Computed values

With vdW-DF3-opt2, we obtain for gallium nitride (GaN) (P4₂/mnm, No. 136) an energy relative to the wurtzite structure of 59.55 meV/atom.